First-principles data

- Ga$_{5}$NAs$_{4}$ (#44), neutral vacancy on the As sublattice (site 2 of 2), 30-atom cell, from the pure elements: PBEsol formation energy 2.51 eV
- ScZn$_{2}$SbO$_{6}$ (#146), neutral antisite Sb on the Sc sublattice, 40-atom cell, from the pure elements: MACE-MPA-0 (machine-learned potential) formation energy 6.42 eV
- La2Rh3ZnSi4 (P-4m2), neutral Zn vacancy, 40-atom cell, from the pure elements: SevenNet-0 (machine-learned potential) formation energy 0.72 eV
- Cd$_{5}$B$_{3}$O$_{9}$F (#8), neutral vacancy on the O sublattice (site 1 of 5), 36-atom cell, from the pure elements: MACE-MPA-0 (machine-learned potential) formation energy 4.74 eV
- MgY2HfO6 (P21/c), neutral Mg vacancy, 40-atom cell, from the pure elements: SevenNet-l3i5 (machine-learned potential) formation energy 8.42 eV
- Hf$_{3}$VFe$_{8}$ (#160), neutral antisite vanadium on the Hf sublattice (next to 12 Fe, 1 Hf and 3 V), 36-atom cell, from the pure elements: PBEsol (remark: doubtful) formation energy 0.85 eV
- In$_{3}$Ga$_{2}$P$_{2}$Sb$_{3}$ (#5), neutral antisite P on the Sb sublattice (site 1 of 2), 30-atom cell, from the pure elements: PET-MAD-S 1.6 (machine-learned potential) formation energy -0.16 eV
- Ni$_{3}$Cu$_{3}$S$_{8}$ (#166), neutral antisite Cu on the Ni sublattice, 28-atom cell, from the pure elements: PBEsol formation energy 1.07 eV
- MoPt$_{2}$Ag (#123), neutral antisite Pt on the Mo sublattice, 32-atom cell, from the pure elements: HSE06 (remark: doubtful: it includes the strain energy of another functional's geometry) formation energy 0.47 eV
- AsP, neutral vacancy on the As sublattice in a sheet, 32-atom cell, P-rich: vdW-DF3-opt2 (remark: doubtful: it includes the strain energy of another functional's geometry) formation energy 2.91 eV
- HfTi3C2N2 (Pmmm), neutral Ti vacancy (next to 2 C and 4 N), 32-atom cell, from the pure elements: r2SCAN formation energy 4.89 eV
- InAlPSb (#156), neutral vacancy on the In sublattice, 36-atom cell, from the pure elements: PBEsol formation energy 0.48 eV
- Pb$_{4}$SnS$_{3}$Se$_{2}$ (#44), neutral antisite Pb on the Se sublattice (next to 6 Pb), 30-atom cell, from the pure elements: SCAN+rVV10 (remark: doubtful: it includes the strain energy of another functional's geometry) formation energy 2.64 eV
- TiMoN (#129), neutral vacancy on the N sublattice, 24-atom cell, from the pure elements: vdW-DF-C09 (remark: doubtful: it includes the strain energy of another functional's geometry) formation energy 3.82 eV
- Ti5Pt3 (Cmmm), neutral Ti vacancy (site 1 of 3), 32-atom cell, Pt-rich: r2SCAN formation energy 1.02 eV
- TaCo$_{8}$ (#139), neutral vacancy on the Co sublattice (next to 11 Co and 1 Ta), 27-atom cell, Ta-rich: PET-OMat-S (machine-learned potential) formation energy 1.73 eV
- Zr$_{2}$Se$_{3}$Te, neutral vacancy on the Zr sublattice (next to 4 Se and 2 Te) in a sheet, 24-atom cell, from the pure elements: HSE06 (remark: doubtful: it includes the strain energy of another functional's geometry) formation energy 5.68 eV
- Ti8PdSi2Sb4 (C2), neutral Ar interstitial, 30-atom cell, from the pure elements: SevenNet-l3i5 (machine-learned potential) formation energy 0.96 eV
- Mo$_{2}$S$_{3}$Se (#160), neutral antisite S on the Se sublattice (site 1 of 2), 36-atom cell, from the pure elements: r2SCAN-L (remark: doubtful: it includes the strain energy of another functional's geometry) formation energy -0.54 eV
- scandium(III) telluride (#2), neutral vacancy on the Te sublattice (site 3 of 6), 40-atom cell, Sc-rich: rVV10 (remark: doubtful: it includes the strain energy of another functional's geometry) formation energy 1.03 eV
- Hf$_{6}$PtTe$_{2}$ (#157), neutral antisite Hf on the Te sublattice, 27-atom cell, from the pure elements: OFR2 (remark: doubtful: it includes the strain energy of another functional's geometry) formation energy 2.23 eV
- YPd7 (Fm-3m), neutral Y vacancy, 32-atom cell, Pd-rich: PBEsol (remark: doubtful) formation energy 1.16 eV
- Sc2AgGa (Fm-3m), neutral Ga-on-Ag antisite, 32-atom cell, from the pure elements: LDA (remark: doubtful: it includes the strain energy of another functional's geometry) formation energy -0.46 eV
- SrMg$_{2}$PtGe (#107), neutral vacancy on the Ge sublattice, 25-atom cell, from the pure elements: PET-OMat-S (machine-learned potential) formation energy 1.42 eV
- pentatitanium trisilicide (#140), neutral C interstitial, 32-atom cell, Si-rich: PET-OMAD-S (machine-learned potential) formation energy 0.13 eV
- Cs$_{2}$NaMnH$_{6}$ (#164), neutral vacancy on the H sublattice, 30-atom cell, from the pure elements: PET-OMat-S (machine-learned potential) formation energy 0.75 eV
- Zr2Pd9Ge (P4/mmm), neutral Ge-on-Pd antisite (site 2 of 4), 24-atom cell, from the pure elements: r2SCAN formation energy 1.83 eV
- Sc$_{2}$GaAl$_{2}$N$_{5}$ (#166), neutral antisite Al on the Ga sublattice, 40-atom cell, from the pure elements: HSE06 (remark: doubtful: it includes the strain energy of another functional's geometry) formation energy -2.38 eV
- Hf$_{2}$WIrO$_{8}$ (#65), neutral B interstitial, 24-atom cell, from the pure elements: r2SCAN+D3(BJ) (remark: doubtful) formation energy 0.95 eV
- ScIn$_{6}$GaN$_{8}$ (#12), neutral antisite Sc on the In sublattice (site 3 of 3), 32-atom cell, from the pure elements: r2SCAN formation energy -4.37 eV
- ScRhNi$_{2}$B (#123), neutral vacancy on the Rh sublattice, 30-atom cell, from the pure elements: HSE06 (remark: doubtful: it includes the strain energy of another functional's geometry) formation energy 0.86 eV
- Cd8S6SeTe (R3m), neutral Cd vacancy (site 5 of 8), 48-atom cell, from the pure elements: LDA (remark: doubtful: it includes the strain energy of another functional's geometry) formation energy 4.06 eV